formula & space group & case & method & remark & result & experiment \\
\hline
OsTh$_{3}$Te$_{2}$ & Pnma, orthorhombic & (001)-oriented surface & r2SCAN & - & surface energy 0.69 J/m2 & - \\
spinel nickel germanate & - & - & Boltzmann equation in the hybrid HSE06 & without scattering by spins & ratio of the best direction's lattice thermal conductivity to the worst's at 300 K by the Boltzmann equation in HSE06 1.00; lattice thermal conductivity in its worst direction at 300 K by the Boltzmann equation in HSE06 34.67 W/(m K); mean lattice thermal conductivity in HSE06 at 300 K 34.7 W/(m K) & - \\
tetragonal thallium indium diselenide & - & - & r2SCAN+rVV10 & - & bulk modulus 32 GPa & - \\
GaCoZr & P$\bar{6}$2m, hexagonal & - & r2SCAN & - & volume 15.5 Å³/atom & - \\
CeLiRbO$_{3}$ & Cmcm, orthorhombic & - & r2SCAN & - & formation energy -2.72 eV/atom & - \\
ScCa$_{2}$O$_{3}$ & Immm, orthorhombic & (112)-oriented surface & r2SCAN+rVV10 & - & surface energy 1.05 J/m2 & - \\
GaSiO3 & C2/c & - & HSE06 & - & calculated band gap 4.23 eV & - \\
kesterite ZnAg$_{2}$GeS$_{4}$ & - & - & HSE06 & - & calculated least direct gap 2.17 eV; calculated band gap with spin-orbit coupling 2.16 eV; density 4.59 g/cm³; energy above competing phases -19 meV/atom & ZnAg2GeS4 (phase not stated): band gap 2.5 eV (powder); ZnAg2GeS4 (tetragonal): density 4.6799 g/cm³ (calculated from X-ray lattice parameters); ZnAg2GeS4 (tetragonal, I-42m): band gap 2.5 eV \\
NbSnO$_{4}$ & Cm, monoclinic & (010)-oriented surface & r2SCAN & - & surface energy 0.63 J/m2 & - \\
Ni$_{7}$Fe$_{5}$ & C2/m, monoclinic & - & r2SCAN & - & shear modulus 67 GPa; Young's modulus 181 GPa & - \\
fergusonite lutetium niobate & - & - & r2SCAN & - & electronic permittivity by r2SCAN 4.62 & - \\
SnC2O6 & Pa-3 & temperature: 300, mass of: Sn, mass: 47.9 & Boltzmann equation in PET-MAD, on a structure that the potential relaxed and DFT didn't, with Sn's mass set to 47.9 & - & mean lattice thermal conductivity at 300 K by the Boltzmann equation in a learned potential, with one element's mass changed 2.12 W/(m K); lattice thermal conductivity in its best direction at 300 K by the Boltzmann equation in a learned potential, with one element's mass changed 2.12 W/(m K); lattice thermal conductivity in its worst direction at 300 K by the Boltzmann equation in a learned potential, with one element's mass changed 2.12 W/(m K); ratio of the best direction's lattice thermal conductivity to the worst's at 300 K by the Boltzmann equation in a learned potential, with one element's mass changed 1.00; mean lattice thermal conductivity with one isotope of each element at 300 K by the Boltzmann equation in a learned potential, with one element's mass changed 2.13 W/(m K); mean width of the phonons, as a share of their frequency, at 300 K by the Boltzmann equation in a learned potential, with one element's mass changed 3.90 % & - \\
AlPd$_{3}$Ca$_{2}$ & R$\bar{3}$m, rhombohedral & (10$\bar{1}$1)-oriented surface & r2SCAN & - & surface energy 1.07 J/m2 & - \\
K$_4$ZnF$_6$ & R-3c & - & AMSET without the carriers' screening of phonons (r2SCAN's bands fitted to HSE06's, with spin-orbit coupling) & - & mobility of electrons at 600 K by AMSET 4 cm²/(V s); peak power factor with electrons at 600 K by AMSET 0.9 μW/(cm K²); Seebeck coefficient with 10¹⁹ electrons per cm³ at 600 K by AMSET -298 μV/K; peak figure of merit with electrons at 600 K for an assumed lattice 0.05; mobility of electrons at 600 K by AMSET along the second-best axis 4 cm²/(V s); rate at which polar phonons scatter electrons in the pure crystal at 600 K 831.0 per ps & - \\
Pd$_{2}$Mg$_{5}$ & P6$_{3}$/mmc, hexagonal & - & r2SCAN & - & bulk modulus 67 GPa & - \\
MoSc$_{3}$O$_{6}$ & R$\bar{3}$, rhombohedral & - & HSE06 & - & free path beyond which half of the heat is carried at 300 K by the Boltzmann equation in HSE06 62.3 nm; share of the heat-carrying phonons' scattering that is by four-phonon collisions at 300 K by the Boltzmann equation in HSE06 2.5 %; rise in the lattice thermal conductivity in HSE06 at 300 K with one isotope of each element 1.18 % & - \\
MoTe$_{4}$Br & P$\bar{1}$, triclinic & - & r2SCAN+rVV10 & - & net magnetic moment 0.00 μB/atom & - \\
Al$_{2}$SiSe & I$\bar{4}$2d, tetragonal & - & HSE06 & - & calculated band gap 1.79 eV & - \\
HgZnTe2 & I-42d & - & AMSET without the carriers' screening of phonons (r2SCAN's bands fitted to HSE06's, with spin-orbit coupling) & - & mobility of holes at 600 K by AMSET 31 cm²/(V s); peak power factor with holes at 600 K by AMSET 12.4 μW/(cm K²); Seebeck coefficient with 10¹⁹ holes per cm³ at 600 K by AMSET 352 μV/K; peak figure of merit with holes at 600 K for an assumed lattice 0.51; mobility of holes at 600 K by AMSET along the second-best axis 29 cm²/(V s); rate at which polar phonons scatter holes in the pure crystal at 600 K 113.5 per ps & - \\
Sn$_{2}$GaPd$_{8}$ & P4/mmm, tetragonal & - & r2SCAN & - & density 10.84 g/cm³; energy above competing phases 38 meV/atom; cohesive energy 4.32 eV/atom; states at Fermi level 0.28 per eV per atom & - \\
Ir$_{3}$Zr$_{2}$Si$_{5}$ & Ibam, orthorhombic & - & r2SCAN & - & resistivity times mean free path 34.9 10⁻¹⁶ Ω m²; resistivity times mean free path, along the best axis 22.8 10⁻¹⁶ Ω m²; resistivity times mean free path, along the worst axis 76.7 10⁻¹⁶ Ω m²; spin polarisation of the current, negative for the minority spin 0.00 % & - \\
PdScGe & P$\bar{6}$2m, hexagonal & - & linear response in PBEsol & - & electron-phonon coupling λ 0.55 & - \\
Sr$_{3}$As$_{4}$ & Fdd2, orthorhombic & - & ensemble Monte Carlo (on r2SCAN's valleys corrected by HSE06) & - & drift velocity of electrons at 20 kV/cm 0.198 10⁷ cm/s & - \\
Ni$_{4}$LiO$_{8}$ & C2/m, monoclinic & temperature: 300 & r2SCAN+U & without scattering by spins & lattice thermal conductivity in its best direction at 300 K by the Boltzmann equation in r2SCAN+U 11.03 W/(m K); mean lattice thermal conductivity with one isotope of each element at 300 K by the Boltzmann equation in r2SCAN+U 7.49 W/(m K); lattice thermal conductivity along a at 300 K by the Boltzmann equation in r2SCAN+U 11.03 W/(m K); lattice thermal conductivity along b at 300 K by the Boltzmann equation in r2SCAN+U 10.48 W/(m K); lattice thermal conductivity along c at 300 K by the Boltzmann equation in r2SCAN+U 3.72 W/(m K) & - \\
Ag$_{3}$Hf & Pmmn, orthorhombic & (021)-oriented surface & r2SCAN & - & work function 4.34 eV & - \\
Fe3PaO8 & Cm & - & r2SCAN+U & the magnetic order is undecided & net magnetic moment 0.25 μB/atom & - \\
barium gallate & P2$_{1}$/m, monoclinic & temperature: 300 & Boltzmann equation in the hybrid HSE06 & - & mean lattice thermal conductivity at 300 K by the Boltzmann equation in HSE06 5.45 W/(m K); lattice thermal conductivity in its worst direction at 300 K by the Boltzmann equation in HSE06 3.37 W/(m K); ratio of the best direction's lattice thermal conductivity to the worst's at 300 K by the Boltzmann equation in HSE06 2.19; mean width of the phonons, as a share of their frequency, at 300 K by the Boltzmann equation in HSE06 3.33 %; share of the lattice thermal conductivity that is tunnelling between modes at 300 K by the Boltzmann equation in HSE06 8.79 % & - \\
Ti$_{2}$NiO$_{5}$ & C2/c, monoclinic & - & Boltzmann equation in r2SCAN+U & without scattering by spins & ratio of the best direction's lattice thermal conductivity to the worst's at 300 K by the Boltzmann equation in r2SCAN+U 1.16; lattice thermal conductivity in its worst direction at 300 K by the Boltzmann equation in r2SCAN+U 8.14 W/(m K); mean lattice thermal conductivity at 300 K by the Boltzmann equation in r2SCAN+U 8.66 W/(m K); mean lattice thermal conductivity in r2SCAN+U at 300 K in grains of 50 nm 4.9 W/(m K) & - \\
Sn$_{2}$ZnCaAs$_{4}$ & I$\bar{4}$, tetragonal & - & r2SCAN+rVV10 & - & shear modulus 14 GPa; Young's modulus 39 GPa & - \\
CrFeY$_{2}$O$_{6}$ & P2$_{1}$/c, monoclinic & (111)-oriented surface & r2SCAN+U & - & ionization energy 5.58 eV & - \\
Zn$_{3}$Hf$_{2}$ & I4/mmm, tetragonal & - & phonons alone in r2SCAN, at 300 K & - & mean free path of electrons at 300 K in r2SCAN 5.1 nm & - \\
Ho$_{2}$SeS$_{2}$ & Fddd, orthorhombic & temperature: 300 & Boltzmann equation in the hybrid HSE06 & - & mean lattice thermal conductivity in HSE06 at 300 K 3.07 W/(m K); lattice thermal conductivity in its worst direction at 300 K by the Boltzmann equation in HSE06 2.94 W/(m K); ratio of the best direction's lattice thermal conductivity to the worst's at 300 K by the Boltzmann equation in HSE06 1.10; mean width of the phonons, as a share of their frequency, at 300 K by the Boltzmann equation in HSE06 1.49 %; share of the lattice thermal conductivity that is tunnelling between modes at 300 K by the Boltzmann equation in HSE06 5.82 % & - \\